DFT results

ordered GeS0.25Se0.75 (space group Pm) by DFT (PBE) => average electron effective mass 0.24 mₑ
Na2PdI6 (space group I4/mmm) by DFT (r2SCAN) (remark: doubtful: the gap is so narrow that the bands may be inverted) => average electron effective mass 0.10 mₑ
InSc3O6 (space group Cm) by RPBE => average electron effective mass 0.64 mₑ
Ga3Al3P2As4 (space group P3m1), +2.25% shear strain between [1-100] and [0001] by DFT (PBEsol) (remark: doubtful) => average electron effective mass 0.10 mₑ
In2AlAs3 (space group C2221) by DFT (PBEsol) => average electron effective mass 0.03 mₑ
Ba4PdO6 (space group R-3c), +2.4% biaxial strain in the (10-10) plane, other dimensions held by DFT (r2SCAN) (remark: doubtful) => average electron effective mass 2.37 mₑ
Sr3Ti2SnO9 (space group P4/mmm), -0.8% uniaxial strain along [001] by DFT (PBE) => average electron effective mass 0.61 mₑ
In2Ge2O5 (space group P-3m1) by rev-vdW-DF2 => average electron effective mass 0.18 mₑ
Sc4GaN5 (space group C2/m) by DFT (r2SCAN) => average electron effective mass 0.34 mₑ
K2CuSb (space group Cmcm), +1% biaxial strain in the (001) plane by DFT (PBEsol) => average electron effective mass 0.40 mₑ
Al3As2Sb (space group P3m1), on the lattice of Ga3As2Sb by DFT (PBEsol) => average electron effective mass 0.33 mₑ
CuBS2 (space group I-42d) by DFT (PBEsol) => average electron effective mass 0.42 mₑ
Cu2GaAlO4 (space group P-3m1) by DFT (PBE) => average electron effective mass 0.53 mₑ
RbLiO (space group P63/mmc) by SCAN => average electron effective mass 0.39 mₑ
Ga5AlP6 (space group C222) by GLLB-SC (remark: doubtful) => average electron effective mass 0.32 mₑ
CdZnSSe (space group Pmm2) by DFT (r2SCAN) => average electron effective mass 0.14 mₑ
PtTe2, atomically thin sheet by PBE+SOC (remark: doubtful) => average electron effective mass 0.21 mₑ
cubic perovskite YAlO3 by DFT (r2SCAN) => average electron effective mass 0.47 mₑ
ordered AlSe0.875S0.125 (space group Cm) by PBE+D3(BJ) (remark: doubtful) => average electron effective mass 0.69 mₑ
ScGe2SbS5 (space group P3m1) by DFT (LDA) (remark: doubtful) => average electron effective mass 0.73 mₑ
La2Hf2O5Se2 (space group I4/mmm), at 4 GPa by r2SCAN+rVV10 => average electron effective mass 0.56 mₑ
Al4TeSe2S, atomically thin sheet by DFT (PBEsol) => average electron effective mass 0.45 mₑ
h-BN (space group P63/mmc), +1.6% uniaxial strain along [1-100], other dimensions held by rev-vdW-DF2 => average electron effective mass 0.52 mₑ
La2YLuO6 (space group P3m1), -1% biaxial strain in the (0001) plane by DFT (PBEsol) => average electron effective mass 1.48 mₑ
HfSn3Se6S2, sheet, +1.5% biaxial strain in its plane by optB86b-vdW => average electron effective mass 0.34 mₑ
ordered Hf0.75Zr0.25O2 (space group P-4m2) by DFT (PBE) => average electron effective mass 1.05 mₑ
Ga4Te2SeS (space group Pm) by PBE+D3(BJ) => average electron effective mass 0.29 mₑ
Sc2O3 (space group C2/m) by DFT (r2SCAN) => average electron effective mass 2.57 mₑ
AlBN2 (space group Pmc21) by DFT (PBE) => average electron effective mass 0.70 mₑ
Y3TaO7 (space group C2221), +2% uniaxial strain along [010] by optB88-vdW => average electron effective mass 1.14 mₑ
CdSnO3 (space group R32), -3% biaxial strain in the (11-20) plane by DFT (PBE) => average electron effective mass 0.16 mₑ
InGaAl2N4 (space group P-42m), -0.8% uniaxial strain along [001] by DFT (LDA) => average electron effective mass 0.22 mₑ